Within PBEsol, Cd3STe2 in P3m1 (remark: doubtful: the gap is so narrow that the bands may be crossed or inverted) is found to have a computed band gap of 0.11 eV.

Within HSEsol, omeiite (OsAs₂) in Pnnm, #58 is found to have a computed band gap of 1.30 eV. Experiment gives it an optical gap of 0.9 eV (298 K, diffuse reflectance).

WIr₃O₈ (tungsten iridium oxide) in Cmmm, #65 was studied in PBEsol, where its computed band gap equals 0.00 eV.

A two-dimensional (2D) nanosheet of WMoO₆ (tungsten molybdenum oxide) (uniaxial Δa/a_0 = -2.4%, with a the shortest lattice vector) was studied in PBEsol, where its computed band gap equals 1.42 eV.